Simulation summary

SCAN run on Sb2Te3, Si substituting for Sb in a sheet, 25% Si finished: work function = 4.85 eV
GGA-PBEsol run on HfTe2 in P-3m1, nanosheet, 5 layers finished: work function = 4.78 eV
GGA-PBEsol run on Sb4Se3Te3 in C2/m, (010) surface, 6.2 Å film finished: work function = 4.79 eV
GGA-PBEsol run on HfZrN2(11-20) slab in P-6m2, 6.3 Å film finished: work function = 3.88 eV
LDA run on Si3C2Ge(11-20) slab in P3m1, 9.8 Å film finished: work function = 4.67 eV
GGA-PBEsol run on PdNiSi2(110) slab in P21/m, 8.6 Å film finished: work function = 4.69 eV
RPBE run on LiBC5(010) slab in Amm2, 3.8 Å film finished: work function = 5.59 eV
r²SCAN run on CsCl-type FeRh(110) slab, 8.4 Å film finished: work function = 4.84 eV
GGA-PBE run on Sb4SSe2Te3, Bi_{Se} (6-fold site) in a sheet, 1 in 4 (remark: doubtful) finished: work function = 5.08 eV
PBE+D3(BJ) run on TiSSe in P3m1, sheet, 2 layers finished: work function = 5.41 eV
LDA run on Si5C2Ge3(100) slab in I-4m2, 5.4 Å film finished: work function = 5.19 eV
GGA-PBEsol run on VO2(R), (100) facet, 9.1 Å film (remark: doubtful) finished: work function = 5.76 eV [experimental value: VO2 (P21/c): work function 4.81 eV]
rev-vdW-DF2 run on MnNiSe2 in R3m, nanosheet, 2 layers (remark: doubtful) finished: work function = 4.67 eV
LDA run on rock-salt HfC(001) slab in Fm-3m, 20.7 Å film finished: work function = 4.41 eV [experimental value: HfC (Fm-3m): work function 3.47 eV (298 K)]
LDA run on rock-salt VC(001) slab, 14.4 Å film finished: work function = 4.78 eV [experimental value: VC (Fm-3m): work function 3.85 eV (298 K)]
GGA-PBEsol run on TaNbC2(11-20) slab in P-6m2, 3.7 Å film finished: work function = 4.00 eV